adsorbed SiF₄ on tetragonal WSi₂(112) (Si termination, Si precoverage 14.5 nm⁻²), 1.24 nm² cell
functional: optB88-vdW//rev-vdW-DF2
remark: the same calculation in rev-vdW-DF2 missed its lab check on clean surfaces; an adsorbed state may be short-lived; the search may have missed a lower arrangement of the layer
adsorption energy (negative if bound): -0.34 eV
change in adsorption energy from the clean surface (positive if weaker): -0.05 eV

CpH adsorbed on Al/Cu-terminated η2-CuAl(001) (axes b < c < a)
functional: RPBE//rev-vdW-DF2
remark: the same calculation in rev-vdW-DF2 missed its lab check
adsorption energy (negative if bound): -0.63 eV
formation energy (against CH4(g) and H2(g)): 5.87 eV

MoI₄* on Si-terminated tetragonal MoSi₂(112) with I* preadsorbed at 5.6 nm⁻², 1.24 nm² cell
functional: RPBE//rev-vdW-DF2
remark: the same calculation in rev-vdW-DF2 missed its lab check on clean surfaces; the surface itself rearranges; an adsorbed state may be short-lived; the search may have missed a lower arrangement of the layer
adsorption energy (negative if bound): 0.38 eV

NO adsorbed on chlorinated monoclinic HfO2(-111), with 2.3 terminal Cl and 6.9 bridging Cl per nm², coverage 0.76 per nm², intact
functional: HSE06-D3//r²SCAN+rVV10
remark: not checked against measurements
adsorption energy (negative if bound): -0.17 eV